First-principles data

Formula	Space group	Case	Functional	Remark	Result
stibiocolumbite (NbSbO4)	-	Nb self-interstitial (Nb_{i}), in the growth limit that most favours this defect	r²SCAN with HSE06 band edges	further charges may be stable	ΔEf(q = -1) with the Fermi energy at the VBM 8.53 eV
LaCuOS	P4/nmm	neutral La vacancy, La-rich	r²SCAN	ends as another defect, in which one Cu atom has left its own site and ends 1.1 Å from the empty one	change in net magnetic moment 1 μB
lithium chromium titanium selenide LiCr2TiSe6	P-3m1, no. 164	neutral vacancy on the Cr sublattice (V_{Cr}), chromium-rich environment	r²SCAN+rVV10	-	ΔEf without atomic relaxation 4.25 eV
chromium protactinium ruthenium oxide CrPaRuO6	P-31c, no. 163	-	r²SCAN	-	mean-field transition temperature TMF 250 K; Curie-Weiss temperature θCW -220 K; spin-wave stiffness 597 meV Å²; exchange stiffness parameter 2.3 pJ/m
V-Cr-Fe compound V6Cr5Fe	Immm, no. 71	-	r²SCAN+SOC	-	magnetic anisotropy constant K 0.031 MJ/m³; MCA energy 0.0024 meV per magnetic atom; magnetocrystalline anisotropy field μ₀H_A 0.37 T; hardness parameter κ 0.94; theoretical maximum energy product 9 kJ/m³
chromium iron gallium nitride CrFe2GaN	C2/m, no. 12	-	r²SCAN+SOC	-	mL(Cr) with the spin axis along [1 0 −0.53] -0.008 μB; mL(Fe) with the spin axis along [1 0 −0.53] 0.054 μB; mL(Ga) with the spin axis along [1 0 −0.53] -0.004 μB; m_orb(Cr) for M ∥ b -0.006 μB; m_orb(Fe) for M ∥ b 0.049 μB; m_orb(Ga) for M ∥ b 0.002 μB
sodium silver mercury fluoride Na2AgHgF8	P-1, no. 2	-	r²SCAN	-	EFG asymmetry parameter η at the Ag site 0.19
Y-Ir compound Y3Ir	Pnma, no. 62	-	r²SCAN	-	iridium electric field gradient (Vzz) 22.4 ×10²¹ V/m²; EFG asymmetry parameter η at the Ir site 0.42; magnitude of the Ir quadrupole coupling constant 443 MHz; frequency of the uppermost Ir NQR line 228 MHz
Rh-Pd-Pt compound RhPd2Pt5	Fmmm, no. 69	-	r²SCAN+SOC	-	m_orb(Rh) for M ∥ b 0.056 μB; m_orb(Pd) for M ∥ b 0.008 μB; m_orb(Rh) for M ∥ a 0.072 μB; m_orb(Pd) for M ∥ a -0.014 μB
Ni-Pd-Pt compound Ni5Pd5Pt2	C2/m, no. 12	-	r²SCAN+SOC	-	magnetic anisotropy constant K 3.04 MJ/m³; MCA energy 0.61 meV per magnetic atom; magnetocrystalline anisotropy field μ₀H_A 15 T; hardness parameter κ 3.90; theoretical maximum energy product 50 kJ/m³
La-Au-Zn compound LaAuZn3	Cmcm, no. 63	-	r²SCAN	-	gold electric field gradient (Vzz) 14.1 ×10²¹ V/m²; EFG asymmetry parameter η at the Au site 0.43
barium iridium silicide BaIr2Si2	I4/mmm, no. 139	-	r²SCAN	-	iridium electric field gradient (Vzz) 11.0 ×10²¹ V/m²; EFG asymmetry parameter η at the Ir site 0.00
K2CoSe2	Ibam	-	r²SCAN	-	minimum spin-wave velocity 1.7 km s⁻¹
BaCu2Au3	P6/mmm	197Au Mössbauer spectrum	r²SCAN	-	quadrupole splitting ΔEQ of Au 2.64 mm/s; gold electric field gradient (Vzz) 23.4 ×10²¹ V/m²; EFG asymmetry parameter η at the Au site 0.63
hexagonal elpasolite Cs2NaAlF6	R-3m, no. 166	holes	HSE06+SOC	The holes are so heavy that they may hop rather than move in bands, which the calculation assumes	absolute Seebeck coefficient S(T = 300 K) at doping level N = 1e+18 cm⁻³ 782 uV/K; absolute Seebeck coefficient S(T = 300 K) at doping level N = 1e+19 cm⁻³ 584 uV/K; absolute Seebeck coefficient S(T = 300 K) at doping level N = 1e+20 cm⁻³ 385 uV/K; absolute Seebeck coefficient S(T = 300 K) at doping level N = 1e+21 cm⁻³ 185 uV/K
Nb(110)/ML BiOBr junction	-	-	r²SCAN+rVV10 with HSE06 band edges	this method failed a lab check: a barrier's change between two contacts, against spectra	electron injection barrier -0.755 eV
cesium calcium chloride Cs3Ca2Cl6	I4/mmm, no. 139	-	r²SCAN+rVV10	-	E_hull 53 meV per atom; atomization energy per atom 3.75 eV per atom; density 3.00 g/cm³
Ca6ON2F3	C2/m, no. 12	-	r²SCAN	-	formation enthalpy -2.50 eV per atom
Ir-Pd-Ga compound IrPd2Ga8	C2/m, no. 12	-	r²SCAN	-	iridium electric field gradient (Vzz) 3.98 ×10²¹ V/m²; EFG asymmetry parameter η at the Ir site 0.65; magnitude of the Ir quadrupole coupling constant 78.5 MHz; frequency of the uppermost Ir NQR line 42.0 MHz; EFG asymmetry parameter η at the Pd site 0.09
silver palladium zirconium fluoride AgPdZr2F11	C2/m, no. 12	neutral vacancy on the Zr sublattice (V_{Zr}), zirconium-rich environment	r²SCAN	ends as Ag on Zr's site beside a vacancy of Ag	defect formation energy 15.15 eV
Ba2MgUO6	Fm-3m	electrons	r²SCAN+SOC	The undoped crystal's own electrons and holes change the coefficient by 10 μV/K or more up to 10¹⁸ per cm³ at 900 K, and the second set's often at heavier doping and lower temperature too. Those values hang on the gap, and on giving electrons and holes the same relaxation time. r2SCAN usually makes a gap too narrow. HSE06 gives these bands a gap of 3.63 eV; The electrons are so heavy that they may hop rather than move in bands, which the calculation assumes	absolute Seebeck coefficient S(T = 900 K) at doping level N = 1e+18 cm⁻³ -541 uV/K; absolute Seebeck coefficient S(T = 900 K) at doping level N = 1e+21 cm⁻³ -218 uV/K
laffittite (AgHgAsS3)	-	-	r²SCAN	-	√⟨u_a²⟩ of Ag at 298 K 0.168 Å; rms displacement of Ag along the b axis at 298 K 0.199 Å; u_rms,∥c(Ag, 298 K) 0.184 Å; √⟨u_a²⟩ of Hg at 298 K 0.181 Å; rms displacement of Hg along the b axis at 298 K 0.157 Å; u_rms,∥c(Hg, 298 K) 0.168 Å
Mn-Ni-Pt compound MnNi2Pt	I-4m2, no. 119	-	r²SCAN+SOC	-	magnetic anisotropy constant K 0.17 MJ/m³; MCA energy 0.026 meV per magnetic atom
Ca2ScSbO6	P21/c	W on Sb's site, in the growth that favours it most	r²SCAN with HSE06 band edges	further charges may be stable	E_form (EF at midgap) -0.51 eV